Relaxed structures from a DFT study of the gas-phase oxidative addition Mo(CH2CHCH2)Cp(CO) + HI → MoH(CH2CHCH2)CpI(CO)

They can include metastable forms and fragments. Learned potentials proposed many of the starting structures.

A free molecule (9 C, 11 H, 1 I, 1 Mo and 1 O atoms, singlet), relaxed in ωB97X-D3(BJ):
23
pbc="F F F"
Mo 0.009 0.129 0.315
C 1.88 -0.608 -0.746
H 2.721 0.013 -0.432
H 1.818 -0.795 -1.822
C 1.368 -1.598 0.13
H 0.901 -2.517 -0.233
C 1.368 -1.257 1.513
H 2.19 -0.651 1.904
H 0.921 -1.959 2.221
C -0.927 1.847 -0.934
H -0.595 2.875 -0.81
C -1.97 1.215 -0.205
H -2.592 1.69 0.553
C -2.066 -0.137 -0.643
H -2.796 -0.868 -0.302
C -1.062 -0.355 -1.627
H -0.894 -1.281 -2.174
C -0.361 0.886 -1.813
H 0.445 1.076 -2.517
C -0.484 0.559 2.258
O -0.799 0.759 3.332
H -0.853 -1.172 0.889
I 1.777 2.15 1.142

A free molecule (9 C, 11 H, 1 I, 1 Mo and 1 O atoms, singlet), relaxed in ωB97X-D3(BJ):
23
pbc="F F F"
Mo 0.445 0.129 -0.161
C -0.539 1.668 1.222
H -1.067 1.293 2.103
H 0.179 2.466 1.429
C -1.213 1.626 -0.024
H -2.183 1.12 -0.066
C -0.551 1.894 -1.24
H -1.07 1.666 -2.174
H 0.197 2.685 -1.314
C 0.896 -2.102 0.077
H 1.919 -2.467 0.151
C 0.129 -2.008 -1.12
H 0.492 -2.228 -2.121
C -1.154 -1.514 -0.799
H -1.952 -1.301 -1.51
C -1.204 -1.314 0.612
H -2.059 -0.947 1.177
C 0.052 -1.687 1.16
H 0.317 -1.675 2.216
C 1.94 0.418 1.019
O 2.822 0.556 1.751
H 1.503 1.458 -0.024
I 2.1 0.262 -2.367
